[optB88-vdW//r2SCAN+rVV10] a-Si3N4 with 4.3 NH2/nm² and 4.3 NH/nm², reaction C2H3O2* + H2O → AcOH + OH* at a full inhibitor layer of acetic acid (bound by AcOH + NH2* → C2H3O2* + NH3; 4.3 per nm²), surface cell area 1.16 nm² (remark: r2SCAN+rVV10 missed its lab check on layers' densities and losses; its edge-sharing tetrahedra may be unusually reactive; one patch of a glass that a learned potential made; the slab has a lower form): reaction energy from the separated reactants to the adsorbed products = -0.90 eV, overall reaction energy, separated reactants to separated products = 0.02 eV, energy of desorption of the volatile product = 0.93 eV
[r2SCAN+rVV10//rev-vdW-DF2] elementary step CH3C(CH)N* + * → CH3CN* + CH* on Ni(111) (remark: not checked against measurements): reaction energy with each species adsorbed separately = 0.01 eV
[optB88-vdW//rev-vdW-DF2] Ta(CH3O)N* → Ta(CH3O)* + N* on ε-TaN(10-11) (N-terminated) (remark: this method puts whole depositions too far uphill): reaction energy with each species adsorbed separately = 0.85 eV
[rev-vdW-DF2//r2SCAN+rVV10] a-Al2O3 with an OH site density of 7.2 sites/nm², reaction O-H* + MoO2Cl2 → O-MoO2Cl* + HCl at a full inhibitor layer of pivalic acid (bound by tBuCOOH + OH* → C5H9O2* + H2O; 3.6 per nm²), less one molecule per cell,, surface cell area 1.11 nm² (remark: not checked against measurements; one patch of a glass that a learned potential made; the slab has a lower form): overall reaction energy, separated reactants to separated products = -0.05 eV
[r2SCAN+rVV10] Si(100)-(2×1), with one F on each dimer atom, etch step (*Si)2(*SiF)SiF + HF(g) → (*Si)2SiF2 + *SiHF (HF breaking the Si-Si dimer bond; doped with As; As in place of a subsurface Si, two bonds from the site), 1.18 nm² cell (remark: not checked against measurements; a state is metallic, and so sensitive to the k-mesh; for very heavy doping, and the dopant's effect is uncertain by about 0.1 eV): product energy relative to the separated reactants = -1.57 eV
[r2SCAN+rVV10] a-SiO2 with an OH site density of 4.1 sites/nm², reaction O-H* + Hf(OtBu)4 → O-Hf(OtBu)3* + tBuOH (Hf(OtBu)4 = tetrakis(tert-butoxo)hafnium) at a full inhibitor layer of acetic acid (bound by AcOH + OH* → C2H3O2* + H2O; 3.4 per nm²), surface cell area 1.45 nm² (remark: not checked against measurements; one patch of a glass that a learned potential made; the separated products may be too high; the slab has a lower form): overall reaction energy, separated reactants to separated products = -0.69 eV
[r2SCAN+rVV10] H-covered GaN(0001), with one In atom in the nearest like top site that isn't bonded to the site, reaction H* + H* → H2(g) (recombinative desorption) at two neighbouring top atoms (Ga-H and Ga-H), H coverage of 3/4 monolayer, surface supercell of 1.05 nm² (remark: not checked against measurements; a state may be no true minimum): reaction energy ΔE before by-product desorption, products adsorbed = 2.20 eV, energy required to desorb the gaseous product = 0.21 eV
[optB88-vdW//rev-vdW-DF2] bond cleavage in adsorbed MoOCl2 yielding MoOCl* + Cl* on the Mo/Si termination of tetragonal MoSi2(110) (remark: this method puts whole depositions too far uphill): reaction energy with each species adsorbed separately = 0.05 eV
[r2SCAN on r2SCAN+rVV10 geometries] amorphous hydrogenated silicon carbonitride (a-SiCN:H) containing 39 at.% hydrogen (Si36N22C28H54 model), reaction Si-C + CH3OH → Si-OCH3 + H-C of one molecule with one Si-C bond, one bond chosen for a low TS, 1.96 Å long, coordination 1 N + 3 C at the attacked Si and 1 H + 3 Si at the leaving C, angles to the bond at that C 102°, 111°, 121° (remark: the same calculation in r2SCAN+rVV10 missed its lab check on reaction energies; the glass is a bond-switching model): net reaction energy E_rxn (reference: molecule in vacuum and empty glass matrix, negative values favorable) = -1.06 eV
[optB88-vdW//rev-vdW-DF2] the reaction SiClI* → SiCl* + I* on Si-terminated IrSi(011) (axes b < a < c) (remark: not checked against measurements): reaction energy with each species adsorbed separately = 0.08 eV
[optB88-vdW//rev-vdW-DF2] the reaction SiCl3CH3* → CH3* + SiCl3* on Si-terminated C49-TiSi2(021) (axes a < c < b) (remark: not checked against measurements): reaction energy with each species adsorbed separately = -0.63 eV
[optB88-vdW//rev-vdW-DF2] elementary step W(CO)4* + * → W(CO)3* + CO* on W(110) (remark: this method puts whole depositions too far uphill): reaction energy with each species adsorbed separately = 0.14 eV
[r2SCAN+rVV10//rev-vdW-DF2] CNC(CH3)NC* + O* → CNC(CH2)NC* + OH* on Co(0001) (remark: not checked against measurements): reaction energy with each species adsorbed separately = 0.73 eV
[rev-vdW-DF2] CH3C(C)C(CH3)O(a) → CH3C(C)C(CH2)O(a) + H(a) on the Ru(0001) facet (remark: not checked against measurements): reaction energy with each species adsorbed separately = -0.25 eV
[optB88-vdW//r2SCAN+rVV10] hydroxylated m-ZrO2(-111) surface (4.5 bridging OH/nm²), reaction O-H* + MoO2Cl2 → O-MoO2Cl* + HCl at a full inhibitor layer of trimethoxy(propyl)silane (bound by Si(nPr)(OMe)3 + H* → SiC5H13O2* + CH4O; 2.3 per nm²), less one molecule per cell,, surface cell area 1.33 nm² (remark: not checked against measurements): reaction energy from the separated reactants to the adsorbed products = -2.29 eV, overall reaction energy, separated reactants to separated products = -1.78 eV
[r2SCAN+rVV10//rev-vdW-DF2] CH3CH2CH3(a) → CH3CH2CH2(a) + H(a) on the Mo(111) facet (remark: not checked against measurements): reaction energy with each species adsorbed separately = -0.50 eV
[ωB97M-V//r2SCAN+rVV10] a-HfO2 with an OH site density of 6.7 sites/nm², reaction [C4H9S]* + HfCl4 → Cl* + [C4H9S]HfCl3 at a full inhibitor layer of butanethiol (bound by BuSH + OH* → C4H9S* + H2O; 3.3 per nm²), surface cell area 1.19 nm² (remark: not checked against measurements; one patch of a glass that a learned potential made): overall reaction energy, separated reactants to separated products = 0.37 eV
[r2SCAN+rVV10] clean GaN(10-10) surface, etch step (*N)2(*NH)GaCl → the surface without it + GaCl(g) (GaCl leaving; once the site has reacted with 1 HCl), cell area 0.99 nm² (remark: not checked against measurements; it's only for a move to another site): reaction energy (to the adsorbed products, before desorption) = 3.51 eV
[optB88-vdW//r2SCAN+rVV10] AlN(0001) surface terminated by NH2 on three quarters of the top Al and by NH3 on the remaining quarter, reaction MoCl5 → MoCl4(NH)* + Cl* (in which its Mo-Cl bond parts, with what it took from the surface in brackets), surface cell area 1.00 nm² (remark: not checked against measurements; other bonds change too; the polar slab has an unscreened field): annealed-surface reaction energy, separated reactants to adsorbed products = -2.71 eV
[rev-vdW-DF2] CH3CHOH(a) → CH2CHOH(a) + H(a) on the Ir(111) facet (remark: not checked against measurements): reaction energy with each species adsorbed separately = -0.21 eV
[optB88-vdW//rev-vdW-DF2] the reaction Al(CH3)3F* + TaF4* → Al(CH3)2F* + Ta(CH3)F4* on Al-terminated Al3Ta(110) (remark: this method puts whole depositions too far uphill): reaction energy with each species adsorbed separately = -0.27 eV
[optB88-vdW//r2SCAN+rVV10] bare WC(0001), ending in W, reaction MoCl5 → MoCl4* + Cl*, 0.88 nm² cell (remark: not checked against measurements): annealed-surface reaction energy, separated reactants to adsorbed products = -6.32 eV
[ωB97M-V//r2SCAN+rVV10] otherwise H-terminated 4H-SiC(0001) with bilayer steps, reaction H(g) + NH2* → NH* + H2(g) (abstraction by a radical) at a surface C atom at a step's edge, neighbouring C atom carrying H, lateral cell area 2.62 nm² (remark: not checked against measurements): reaction energy ΔE, separated reactants → separated products = -0.50 eV
[r2SCAN+rVV10//rev-vdW-DF2] dissociation of adsorbed RhCl into adsorbed Rh and adsorbed Cl on Si-terminated RhSi(011) with the MnP structure (b < a < c setting) (remark: this method puts whole depositions too far uphill): reaction energy with each species adsorbed separately = 0.08 eV